First-principles data

We ran r2SCAN on an O atom (neighbours Ga at 1.90 Å (which has 3 O), In at 2.12 Å (5 O), In at 2.12 Å (5 O); 3.16 Å from the defect) at an O vacancy holding one H (charge -1; as H on metal; the missing O was bonded to 2 In and 1 Ga; nearest metals In at 1.9 Å, In at 2.5 Å, Ga at 3.1 Å, Ga at 3.7 Å and Ga at 3.8 Å) in non-crystalline InGaZnO$_{4}$ (remark: such values missed their lab check; a learned potential made the glass; it may ionize in a larger cell; metals trap two of the electrons, and in HSE06 such forms are almost never as stable as charge +1) and found that its quadrupole coupling C_Q of ¹⁷O is 4.60 MHz and its field-gradient asymmetry η is 0.65.